Relaxed structures from a DFT study of a Si vacancy near the interface of pseudomorphic Ge on Si(001)

They can include metastable forms and reference structures, such as a clean host or a free molecule. Learned potentials proposed many of the starting structures, and made any amorphous part.

A periodic cell (Ge120Si119, charge -1, net moment 1 μB), relaxed in HSE06:
239
Lattice="12.174 0 0 0 12.174 0 0 0 33.8162" pbc="T T T"
Ge 7.886 0.599 0.659
Ge 11.55 1.817 0.676
Ge 3.022 3.03 0.676
Ge 6.669 4.242 0.665
Ge 10.339 5.467 0.674
Ge 1.813 6.686 0.672
Ge 5.448 7.884 0.657
Ge 9.1 9.127 0.66
Ge 0.593 10.341 0.676
Ge 4.238 11.556 0.674
Ge 3.64 1.208 2.148
Ge 7.29 2.423 2.138
Ge 10.949 3.645 2.147
Ge 2.425 4.862 2.144
Ge 6.074 6.073 2.138
Ge 9.724 7.302 2.132
Ge 1.208 8.515 2.143
Ge 4.85 9.72 2.131
Ge 8.503 10.952 2.136
Ge 12.163 12.168 2.147
Ge 1.815 0.604 3.613
Ge 5.469 1.818 3.61
Ge 9.119 3.036 3.604
Ge 0.601 4.257 3.612
Ge 4.252 5.471 3.609
Ge 7.903 6.687 3.601
Ge 11.552 7.91 3.602
Ge 3.033 9.124 3.609
Ge 6.679 10.334 3.599
Ge 10.332 11.56 3.604
Ge 9.734 1.214 5.074
Ge 1.215 2.433 5.08
Ge 4.868 3.648 5.077
Ge 8.519 4.865 5.073
Ge 12.169 6.088 5.074
Ge 3.65 7.3 5.076
Ge 7.301 8.515 5.071
Ge 10.951 9.737 5.073
Ge 2.432 10.953 5.078
Ge 6.082 12.164 5.072
Ge 7.91 0.604 6.54
Ge 11.562 1.825 6.543
Ge 3.044 3.043 6.545
Ge 6.696 4.26 6.542
Ge 10.346 5.476 6.541
Ge 1.824 6.696 6.542
Ge 5.478 7.911 6.542
Ge 9.128 9.127 6.54
Ge 0.605 10.346 6.542
Ge 4.26 11.563 6.545
Ge 0.006 0.002 8.011
Ge 3.659 1.219 8.013
Ge 7.31 2.434 8.009
Ge 10.962 3.654 8.011
Ge 2.441 4.872 8.012
Ge 6.094 6.088 8.011
Ge 9.745 7.305 8.01
Ge 1.223 8.524 8.011
Ge 4.877 9.74 8.012
Ge 8.527 10.956 8.01
Ge 1.834 0.612 9.479
Ge 5.487 1.83 9.48
Ge 9.137 3.046 9.477
Ge 0.617 4.264 9.478
Ge 4.269 5.482 9.479
Ge 7.921 6.699 9.479
Ge 11.573 7.915 9.478
Ge 3.052 9.133 9.479
Ge 6.704 10.352 9.48
Ge 10.355 11.568 9.477
Ge 6.104 0.008 10.949
Ge 9.755 1.224 10.945
Ge 1.234 2.441 10.947
Ge 4.886 3.66 10.948
Ge 8.537 4.875 10.947
Ge 0.016 6.092 10.948
Ge 3.668 7.311 10.948
Ge 7.319 8.527 10.947
Ge 10.971 9.744 10.945
Ge 2.451 10.963 10.947
Ge 7.932 0.621 12.416
Ge 11.582 1.835 12.412
Ge 3.062 3.051 12.415
Ge 6.714 4.271 12.417
Ge 10.364 5.486 12.414
Ge 1.845 6.7 12.415
Ge 5.496 7.921 12.416
Ge 9.147 9.138 12.414
Ge 0.625 10.355 12.411
Ge 4.279 11.573 12.415
Ge 0.025 0.01 13.878
Ge 3.681 1.228 13.883
Ge 7.334 2.451 13.888
Ge 10.982 3.663 13.882
Ge 2.463 4.878 13.887
Ge 6.112 6.099 13.887
Ge 9.761 7.315 13.883
Ge 1.24 8.531 13.879
Ge 4.895 9.75 13.884
Ge 8.546 10.968 13.88
Ge 1.853 0.62 15.343
Ge 0.635 4.273 15.348
Ge 11.59 7.925 15.346
Ge 3.066 9.141 15.344
Ge 6.723 10.363 15.349
Ge 10.374 11.579 15.343
Ge 5.51 1.837 15.351
Ge 9.162 3.064 15.356
Ge 4.292 5.486 15.356
Ge 7.939 6.712 15.354
Ge 6.126 0.015 16.825
Ge 9.775 1.232 16.817
Ge 1.252 2.447 16.815
Ge 4.914 3.662 16.829
Ge 8.563 4.896 16.831
Ge 0.031 6.102 16.818
Ge 3.679 7.319 16.817
Ge 7.339 8.543 16.824
Ge 10.991 9.757 16.813
Ge 2.466 10.971 16.813
Si 7.958 0.622 18.235
Si 11.602 1.84 18.225
Si 3.079 3.055 18.226
Si 6.747 4.268 18.242
Si 10.389 5.513 18.247
Si 1.854 6.712 18.229
Si 5.505 7.934 18.222
Si 9.172 9.156 18.23
Si 0.642 10.368 18.224
Si 4.292 11.581 18.223
Si 0.044 0.019 19.588
Si 3.686 1.23 19.585
Si 7.369 2.441 19.608
Si 10.994 3.667 19.58
Si 2.465 4.881 19.578
Si 6.124 6.109 19.571
Si 9.798 7.356 19.609
Si 1.252 8.546 19.582
Si 4.9 9.76 19.583
Si 8.582 10.979 19.598
Si 5.52 1.835 20.94
Si 0.639 4.269 20.941
Si 4.295 5.495 20.927
Si 7.951 6.723 20.926
Si 3.069 9.159 20.946
Si 6.739 10.364 20.929
Si 1.864 0.627 20.956
Si 9.21 3.034 20.983
Si 11.623 7.992 20.991
Si 10.411 11.591 20.976
Si 6.148 0.012 22.295
Si 1.232 2.445 22.317
Si 4.896 3.664 22.285
Si 8.548 4.888 22.272
Si 0.027 6.109 22.278
Si 3.685 7.322 22.282
Si 7.357 8.549 22.292
Si 2.462 10.977 22.327
Si 9.873 1.224 22.384
Si 11.077 9.841 22.405
Si 7.981 0.621 23.646
Si 3.064 3.05 23.644
Si 6.723 4.272 23.629
Si 10.36 5.509 23.621
Si 1.849 6.712 23.628
Si 5.518 7.931 23.633
Si 4.309 11.574 23.642
Si 9.191 9.172 23.65
Si 11.717 1.778 23.829
Si 0.717 10.534 23.86
Si 3.656 1.209 24.973
Si 7.321 2.441 24.978
Si 10.959 3.688 24.967
Si 2.427 4.878 24.985
Si 6.1 6.093 24.982
Si 9.761 7.325 24.99
Si 1.262 8.538 24.987
Si 4.913 9.745 24.999
Si 8.641 11.003 25.018
Si 0.467 0.226 25.557
Si 5.479 1.813 26.313
Si 9.14 3.049 26.334
Si 0.584 4.28 26.337
Si 4.265 5.466 26.324
Si 7.925 6.703 26.333
Si 11.588 7.938 26.337
Si 6.762 10.369 26.334
Si 3.074 9.121 26.358
Si 10.495 11.63 26.393
Si 1.062 2.224 27.364
Si 2.256 11.056 27.395
Si 9.693 1.218 27.714
Si 4.829 3.616 27.662
Si 8.501 4.864 27.684
Si 12.158 6.102 27.687
Si 3.655 7.279 27.685
Si 7.3 8.521 27.688
Si 10.949 9.741 27.712
Si 6.044 12.161 27.676
Si 2.908 2.907 28.843
Si 4.107 11.555 28.878
Si 7.859 0.599 29.041
Si 11.554 1.827 28.993
Si 6.657 4.245 29.024
Si 10.33 5.475 29.036
Si 1.816 6.679 29.032
Si 5.466 7.905 29.033
Si 9.116 9.122 29.045
Si 0.642 10.339 28.986
Si 3.595 1.187 30.303
Si 2.386 4.77 30.283
Si 4.798 9.765 30.308
Si 12.161 12.159 30.342
Si 7.271 2.429 30.389
Si 10.945 3.638 30.373
Si 6.065 6.071 30.383
Si 9.719 7.294 30.397
Si 1.209 8.518 30.374
Si 8.495 10.952 30.389
Si 1.801 0.594 31.713
Si 5.418 1.807 31.697
Si 9.112 3.032 31.731
Si 0.596 4.243 31.723
Si 4.208 5.421 31.68
Si 7.889 6.68 31.745
Si 11.556 7.907 31.735
Si 3.029 9.12 31.726
Si 6.635 10.348 31.699
Si 10.34 11.56 31.723
Si 9.725 1.207 33.083
Si 1.201 2.417 33.079
Si 4.837 3.63 33.069
Si 8.507 4.854 33.093
Si 12.166 6.074 33.08
Si 3.625 7.267 33.05
Si 7.263 8.523 33.068
Si 10.939 9.734 33.084
Si 2.415 10.948 33.079
Si 6.049 12.168 33.067

A periodic cell (Ge120Si119, charge -2), relaxed in HSE06:
239
Lattice="12.174 0 0 0 12.174 0 0 0 33.8162" pbc="T T T"
Ge 7.874 0.598 0.66
Ge 11.536 1.817 0.673
Ge 3.012 3.031 0.674
Ge 6.656 4.243 0.668
Ge 10.321 5.465 0.677
Ge 1.802 6.687 0.674
Ge 5.442 7.888 0.66
Ge 9.085 9.124 0.656
Ge 0.577 10.34 0.671
Ge 4.227 11.556 0.672
Ge 3.631 1.209 2.146
Ge 7.279 2.423 2.139
Ge 10.937 3.643 2.148
Ge 2.415 4.862 2.144
Ge 6.064 6.074 2.14
Ge 9.712 7.302 2.133
Ge 1.197 8.517 2.142
Ge 4.843 9.723 2.132
Ge 8.493 10.95 2.135
Ge 12.152 12.167 2.144
Ge 1.806 0.603 3.61
Ge 5.459 1.818 3.61
Ge 9.109 3.034 3.606
Ge 0.591 4.256 3.611
Ge 4.242 5.472 3.61
Ge 7.894 6.687 3.604
Ge 11.542 7.909 3.602
Ge 3.024 9.125 3.608
Ge 6.672 10.336 3.601
Ge 10.323 11.558 3.603
Ge 9.727 1.212 5.075
Ge 1.208 2.433 5.079
Ge 4.861 3.648 5.078
Ge 8.512 4.865 5.074
Ge 12.162 6.087 5.074
Ge 3.642 7.302 5.077
Ge 7.294 8.516 5.073
Ge 10.945 9.737 5.073
Ge 2.425 10.954 5.078
Ge 6.075 12.165 5.074
Ge 7.904 0.604 6.542
Ge 11.556 1.824 6.543
Ge 3.037 3.042 6.546
Ge 6.689 4.259 6.544
Ge 10.341 5.476 6.542
Ge 1.817 6.696 6.543
Ge 5.471 7.912 6.544
Ge 9.122 9.127 6.542
Ge 0.6 10.346 6.542
Ge 4.253 11.563 6.546
Ge 0.002 0.002 8.012
Ge 3.655 1.22 8.014
Ge 7.307 2.435 8.011
Ge 10.959 3.653 8.012
Ge 2.437 4.873 8.012
Ge 6.09 6.088 8.013
Ge 9.742 7.305 8.012
Ge 1.219 8.524 8.013
Ge 4.872 9.741 8.014
Ge 8.523 10.956 8.012
Ge 1.831 0.611 9.481
Ge 5.484 1.831 9.481
Ge 9.135 3.046 9.479
Ge 0.615 4.263 9.48
Ge 4.266 5.482 9.481
Ge 7.918 6.698 9.48
Ge 11.571 7.914 9.48
Ge 3.048 9.134 9.481
Ge 6.701 10.352 9.482
Ge 10.352 11.567 9.479
Ge 9.754 1.223 10.947
Ge 8.536 4.875 10.949
Ge 0.017 6.091 10.95
Ge 7.318 8.528 10.949
Ge 10.97 9.745 10.947
Ge 6.104 0.009 10.951
Ge 1.234 2.441 10.95
Ge 4.885 3.66 10.951
Ge 3.667 7.311 10.95
Ge 2.451 10.963 10.95
Ge 7.932 0.621 12.419
Ge 11.582 1.833 12.415
Ge 3.063 3.05 12.419
Ge 6.714 4.271 12.42
Ge 10.366 5.485 12.416
Ge 1.846 6.7 12.419
Ge 5.495 7.922 12.418
Ge 9.147 9.138 12.415
Ge 0.625 10.354 12.414
Ge 4.281 11.575 12.418
Ge 0.028 0.01 13.882
Ge 3.684 1.229 13.89
Ge 7.336 2.451 13.892
Ge 10.983 3.662 13.884
Ge 2.466 4.878 13.891
Ge 6.114 6.1 13.889
Ge 9.765 7.315 13.882
Ge 1.242 8.531 13.882
Ge 4.899 9.753 13.887
Ge 8.548 10.969 13.882
Ge 1.856 0.619 15.348
Ge 11.592 7.925 15.348
Ge 3.071 9.144 15.345
Ge 10.377 11.578 15.347
Ge 5.515 1.837 15.358
Ge 9.164 3.064 15.361
Ge 0.637 4.27 15.351
Ge 4.296 5.485 15.36
Ge 7.943 6.713 15.352
Ge 6.729 10.364 15.354
Ge 6.134 0.015 16.832
Ge 9.78 1.231 16.821
Ge 1.257 2.446 16.821
Ge 4.923 3.663 16.837
Ge 8.566 4.899 16.833
Ge 0.032 6.1 16.818
Ge 3.686 7.322 16.816
Ge 7.351 8.544 16.825
Ge 10.996 9.756 16.818
Ge 2.472 10.97 16.819
Si 7.968 0.621 18.244
Si 11.606 1.839 18.23
Si 3.088 3.053 18.23
Si 10.389 5.517 18.25
Si 1.858 6.713 18.221
Si 5.519 7.931 18.217
Si 9.18 9.157 18.241
Si 0.645 10.369 18.229
Si 4.3 11.58 18.228
Si 6.758 4.267 18.252
Si 0.048 0.019 19.595
Si 3.695 1.228 19.591
Si 7.387 2.44 19.619
Si 10.992 3.67 19.578
Si 2.472 4.888 19.571
Si 6.133 6.112 19.577
Si 9.806 7.357 19.621
Si 1.254 8.539 19.58
Si 4.916 9.752 19.578
Si 8.595 10.98 19.613
Si 5.537 1.832 20.942
Si 0.642 4.281 20.922
Si 4.303 5.494 20.925
Si 7.958 6.724 20.942
Si 3.082 9.144 20.926
Si 6.747 10.364 20.935
Si 1.87 0.626 20.959
Si 9.229 3.025 21.003
Si 11.629 8 21.006
Si 10.422 11.596 20.998
Si 6.165 0.011 22.304
Si 1.231 2.469 22.295
Si 4.9 3.664 22.28
Si 8.556 4.883 22.285
Si 0.03 6.107 22.279
Si 3.688 7.317 22.283
Si 7.37 8.555 22.308
Si 2.483 10.953 22.3
Si 9.918 1.229 22.427
Si 11.108 9.854 22.431
Si 3.076 3.026 23.618
Si 6.721 4.263 23.631
Si 10.369 5.501 23.634
Si 1.854 6.694 23.634
Si 5.516 7.937 23.639
Si 4.307 11.599 23.623
Si 8.001 0.618 23.66
Si 9.206 9.192 23.667
Si 11.799 1.749 23.866
Si 0.766 10.561 23.871
Si 3.358 1.113 24.965
Si 7.237 2.407 24.988
Si 10.947 3.654 24.961
Si 2.417 4.843 24.972
Si 6.089 6.087 24.98
Si 9.764 7.327 24.99
Si 1.262 8.535 24.967
Si 4.909 9.768 24.988
Si 8.7 11.026 25.056
Si 0.921 0.308 25.657
Si 5.307 1.761 26.253
Si 9.099 3.019 26.321
Si 0.571 4.252 26.342
Si 4.243 5.46 26.319
Si 7.918 6.7 26.329
Si 11.591 7.944 26.337
Si 3.061 9.133 26.348
Si 6.77 10.38 26.321
Si 10.649 11.674 26.344
Si 1.067 2.226 27.438
Si 2.209 11.038 27.443
Si 4.801 3.595 27.642
Si 6.007 12.169 27.649
Si 9.7 1.188 27.685
Si 8.491 4.85 27.67
Si 12.154 6.093 27.675
Si 3.639 7.286 27.675
Si 7.287 8.524 27.678
Si 10.932 9.761 27.691
Si 2.9 2.933 28.878
Si 4.089 11.558 28.882
Si 7.842 0.602 29.005
Si 11.524 1.834 29.009
Si 6.638 4.232 29.001
Si 10.319 5.47 29.026
Si 1.803 6.68 29.03
Si 5.451 7.904 29.024
Si 9.107 9.123 29.029
Si 0.603 10.318 29.015
Si 3.585 1.191 30.311
Si 2.378 4.787 30.303
Si 4.779 9.762 30.306
Si 12.137 12.16 30.349
Si 7.261 2.423 30.373
Si 10.926 3.642 30.383
Si 6.049 6.062 30.367
Si 9.705 7.293 30.384
Si 1.192 8.506 30.387
Si 8.471 10.954 30.367
Si 1.785 0.593 31.714
Si 5.413 1.807 31.696
Si 9.092 3.035 31.731
Si 0.58 4.248 31.729
Si 4.202 5.43 31.688
Si 7.874 6.675 31.732
Si 11.535 7.899 31.738
Si 3.015 9.117 31.73
Si 6.621 10.347 31.69
Si 10.312 11.559 31.718
Si 9.707 1.207 33.081
Si 1.188 2.418 33.08
Si 4.828 3.63 33.068
Si 8.489 4.856 33.092
Si 12.149 6.074 33.088
Si 3.618 7.27 33.059
Si 7.25 8.52 33.057
Si 10.92 9.734 33.079
Si 2.402 10.948 33.078
Si 6.04 12.166 33.065

A periodic cell (Ge120Si119, charge -2), relaxed in HSE06:
239
Lattice="12.174 0 0 0 12.174 0 0 0 33.8162" pbc="T T T"
Ge 7.925 0.584 0.674
Ge 11.578 1.8 0.675
Ge 3.064 3.012 0.662
Ge 6.713 4.232 0.67
Ge 10.364 5.447 0.67
Ge 1.838 6.661 0.664
Ge 5.485 7.88 0.662
Ge 9.144 9.105 0.677
Ge 0.62 10.32 0.674
Ge 4.27 11.54 0.671
Ge 3.662 1.193 2.143
Ge 7.316 2.411 2.145
Ge 10.97 3.628 2.146
Ge 2.452 4.84 2.137
Ge 6.101 6.062 2.139
Ge 9.754 7.277 2.141
Ge 1.229 8.492 2.138
Ge 4.878 9.71 2.136
Ge 8.532 10.934 2.145
Ge 0.01 12.148 2.145
Ge 1.833 0.594 3.61
Ge 5.485 1.811 3.609
Ge 9.139 3.03 3.61
Ge 0.622 4.244 3.607
Ge 4.272 5.463 3.605
Ge 7.923 6.681 3.606
Ge 11.576 7.896 3.607
Ge 3.051 9.114 3.605
Ge 6.7 10.33 3.605
Ge 10.355 11.551 3.611
Ge 9.746 1.206 5.079
Ge 1.225 2.422 5.079
Ge 4.877 3.64 5.077
Ge 8.529 4.858 5.077
Ge 0.011 6.073 5.076
Ge 3.662 7.292 5.075
Ge 7.313 8.51 5.075
Ge 10.964 9.726 5.076
Ge 2.442 10.943 5.075
Ge 6.093 12.16 5.076
Ge 7.915 0.606 6.544
Ge 11.569 1.824 6.546
Ge 3.048 3.042 6.546
Ge 6.7 4.259 6.545
Ge 10.353 5.476 6.543
Ge 1.832 6.693 6.543
Ge 5.484 7.911 6.544
Ge 9.135 9.128 6.544
Ge 0.613 10.345 6.544
Ge 4.264 11.562 6.545
Ge 0.004 0.001 8.014
Ge 3.655 1.218 8.014
Ge 7.307 2.435 8.014
Ge 10.958 3.653 8.014
Ge 2.437 4.87 8.015
Ge 6.09 6.087 8.013
Ge 9.743 7.304 8.012
Ge 1.222 8.522 8.012
Ge 4.875 9.74 8.014
Ge 8.526 10.958 8.013
Ge 1.826 0.62 9.482
Ge 5.478 1.837 9.482
Ge 9.129 3.054 9.483
Ge 0.606 4.273 9.482
Ge 4.261 5.488 9.481
Ge 7.914 6.706 9.481
Ge 11.566 7.924 9.479
Ge 3.044 9.14 9.479
Ge 6.698 10.36 9.482
Ge 10.348 11.577 9.482
Ge 3.651 7.317 10.948
Ge 7.305 8.535 10.949
Ge 10.957 9.752 10.948
Ge 2.436 10.969 10.948
Ge 6.09 0.016 10.953
Ge 9.74 1.233 10.953
Ge 1.215 2.45 10.951
Ge 4.867 3.665 10.952
Ge 8.519 4.883 10.953
Ge 12.168 6.102 10.951
Ge 7.912 0.636 12.424
Ge 11.561 1.854 12.422
Ge 3.037 3.069 12.419
Ge 6.689 4.283 12.421
Ge 10.338 5.505 12.423
Ge 1.82 6.718 12.414
Ge 5.475 7.935 12.415
Ge 9.129 9.153 12.417
Ge 0.606 10.371 12.415
Ge 4.259 11.586 12.415
Ge 12.171 0.026 13.884
Ge 3.646 1.241 13.88
Ge 7.306 2.467 13.895
Ge 10.952 3.685 13.893
Ge 2.426 4.899 13.887
Ge 6.078 6.114 13.888
Ge 9.726 7.334 13.895
Ge 1.212 8.546 13.882
Ge 4.866 9.762 13.883
Ge 8.521 10.98 13.886
Ge 1.82 0.641 15.349
Ge 5.469 1.856 15.345
Ge 3.035 9.166 15.348
Ge 6.691 10.374 15.348
Ge 9.127 3.094 15.368
Ge 0.601 4.304 15.362
Ge 4.246 5.522 15.354
Ge 7.892 6.736 15.363
Ge 11.559 7.95 15.35
Ge 10.344 11.601 15.351
Ge 6.077 0.028 16.811
Ge 9.738 1.258 16.822
Ge 1.211 2.47 16.819
Ge 4.861 3.69 16.807
Ge 8.525 4.931 16.846
Ge 12.17 6.138 16.836
Ge 3.632 7.349 16.831
Ge 7.273 8.559 16.843
Ge 10.951 9.776 16.822
Ge 2.421 10.989 16.821
Si 7.902 0.643 18.214
Si 11.563 1.867 18.235
Si 3.039 3.087 18.221
Si 6.679 4.306 18.22
Si 9.121 9.164 18.223
Si 0.596 10.394 18.239
Si 4.251 11.598 18.222
Si 10.352 5.561 18.266
Si 1.81 6.767 18.258
Si 5.433 7.975 18.264
Si 12.164 0.043 19.598
Si 3.645 1.253 19.563
Si 7.297 2.474 19.563
Si 10.958 3.708 19.581
Si 2.427 4.919 19.573
Si 6.068 6.13 19.581
Si 9.767 7.403 19.646
Si 1.195 8.594 19.637
Si 4.791 9.799 19.642
Si 8.509 10.987 19.56
Si 1.839 0.653 20.939
Si 5.474 1.857 20.92
Si 9.125 3.072 20.918
Si 0.606 4.336 20.942
Si 4.236 5.539 20.947
Si 7.908 6.727 20.926
Si 6.684 10.373 20.917
Si 10.322 11.579 20.934
Si 11.564 8.092 21.071
Si 2.939 9.279 21.068
Si 6.097 0.023 22.271
Si 9.764 1.25 22.257
Si 1.188 2.477 22.262
Si 4.853 3.685 22.277
Si 8.526 4.891 22.271
Si 12.171 6.17 22.3
Si 3.599 7.376 22.304
Si 7.29 8.541 22.274
Si 11.038 9.976 22.51
Si 2.231 11.108 22.508
Si 7.947 0.587 23.611
Si 11.674 1.532 23.605
Si 3.021 3.077 23.624
Si 6.702 4.259 23.619
Si 10.381 5.408 23.629
Si 5.463 7.935 23.628
Si 9.135 9.119 23.606
Si 4.256 11.605 23.602
Si 1.766 6.868 23.692
Si 0.308 11.264 24.297
Si 11.024 3.48 24.895
Si 3.655 1.229 24.981
Si 7.327 2.413 24.958
Si 2.409 4.94 24.958
Si 6.088 6.089 24.967
Si 9.769 7.271 24.963
Si 1.116 8.817 24.982
Si 4.843 9.761 24.976
Si 8.534 10.918 24.985
Si 1.753 0.373 26.079
Si 10.558 11.414 26.081
Si 5.5 1.807 26.312
Si 9.191 2.972 26.283
Si 0.619 4.178 26.287
Si 4.264 5.457 26.316
Si 7.937 6.663 26.31
Si 11.602 7.871 26.324
Si 3.027 9.098 26.33
Si 6.693 10.325 26.315
Si 9.85 1.07 27.52
Si 1.226 2.257 27.517
Si 8.554 4.809 27.64
Si 0.011 6.013 27.644
Si 10.951 9.694 27.648
Si 4.882 3.621 27.661
Si 3.665 7.276 27.669
Si 7.316 8.491 27.666
Si 2.468 10.942 27.654
Si 6.105 12.148 27.669
Si 7.998 0.549 28.944
Si 11.595 1.754 28.95
Si 3.023 2.946 28.941
Si 6.722 4.218 29.005
Si 10.364 5.43 29.012
Si 1.832 6.64 29.005
Si 5.494 7.874 29.023
Si 9.145 9.095 29.022
Si 0.625 10.306 28.988
Si 4.28 11.534 29.026
Si 7.356 2.373 30.328
Si 10.98 3.582 30.333
Si 2.439 4.789 30.326
Si 3.669 1.184 30.368
Si 6.111 6.043 30.37
Si 9.752 7.261 30.369
Si 1.227 8.481 30.356
Si 4.888 9.705 30.377
Si 8.538 10.924 30.368
Si 0.019 12.129 30.352
Si 1.838 0.571 31.721
Si 5.515 1.788 31.702
Si 9.157 2.999 31.712
Si 0.62 4.21 31.708
Si 4.267 5.418 31.7
Si 7.93 6.657 31.735
Si 11.58 7.876 31.724
Si 3.053 9.089 31.722
Si 6.713 10.319 31.732
Si 10.368 11.532 31.723
Si 9.756 1.182 33.081
Si 1.231 2.397 33.079
Si 4.898 3.612 33.068
Si 8.544 4.826 33.076
Si 0.015 6.043 33.068
Si 3.663 7.254 33.063
Si 7.322 8.49 33.084
Si 10.97 9.706 33.08
Si 2.446 10.92 33.079
Si 6.1 12.145 33.081
